Computed values

Nb5B6 [Cmmm] by DFT-r2SCAN -> average volume per atom 10.8 Å³/atom
SrGaTaO5 [C2/c] by DFT-r2SCAN -> average volume per atom 13.7 Å³/atom
NiAs-type BaO by DFT-PBEsol -> average volume per atom 20.2 Å³/atom
Ta4Zr [I4/m] by DFT-PBEsol -> average volume per atom 18.5 Å³/atom
CaY2O4 [Fd-3m] by DFT-HSE06 -> average volume per atom 15.7 Å³/atom
Hf3Cr5 [Cmmm] by DFT-PBEsol (remark: doubtful) -> average volume per atom 15.0 Å³/atom
NbW5 [C2/m] by DFT-PBEsol -> average volume per atom 15.9 Å³/atom
TiNbN2 [P4/mmm], +0.8% biaxial strain parallel to (001) by mBEEF -> average volume per atom 10.2 Å³/atom